## Ta2NbCr5N4 (tantalum niobium chromium nitride) (P4mm), neutral nitrogen monovacancy (next to 5 Cr and 1 Ta), supercell size: 48 atoms
PBEsol results
remark: doubtful
avg. 1NN radial relaxation around the defect (+ outward, − inward): -0.007 angstrom
largest displacement of a host atom: 0.145 angstrom

## ordered Ta0.5Nb0.5As1.25P0.75 (Cm), neutral phosphorus monovacancy (next to 3 As, 3 Nb and 2 Ta), supercell size: 36 atoms
r2SCAN results
avg. 1NN radial relaxation around the defect (+ outward, − inward): 0.015 angstrom
largest displacement of a host atom: 0.156 angstrom

## NbW4S8Se2 (Cm), neutral S vacancy (site 1 of 8), 30-atom cell
r2SCAN+rVV10 results
avg. 1NN radial relaxation around the defect (+ outward, − inward): 0.023 angstrom
largest displacement of a host atom: 0.084 angstrom

## Hf2ZrW3C6 (hafnium zirconium tungsten carbide) (C2/m), neutral antisite zirconium on the hafnium sublattice, supercell size: 24 atoms
r2SCAN results
avg. 1NN radial relaxation around the defect (+ outward, − inward): 0.016 angstrom
largest displacement of a host atom: 0.019 angstrom

## Cd4SnS4Se (Cm), neutral S vacancy (site 1 of 4), 30-atom cell
PBEsol results
avg. 1NN radial relaxation around the defect (+ outward, − inward): -0.185 angstrom
largest displacement of a host atom: 0.609 angstrom

## Al5N4P (I-4m2), neutral phosphorus monovacancy, supercell size: 50 atoms
r2SCAN results
avg. 1NN radial relaxation around the defect (+ outward, − inward): -0.151 angstrom
largest displacement of a host atom: 0.313 angstrom

## NpS (neptunium sulfide) (Pm-3m), neutral neptunium monovacancy, supercell size: 32 atoms
PBEsol results
avg. 1NN radial relaxation around the defect (+ outward, − inward): 0.076 angstrom
largest displacement of a host atom: 0.174 angstrom

## montebrasite (LiHAlPO5), neutral aluminum monovacancy (site 1 of 2), supercell size: 36 atoms
r2SCAN results
avg. 1NN radial relaxation around the defect (+ outward, − inward): 0.039 angstrom
largest displacement of a host atom: 1.594 angstrom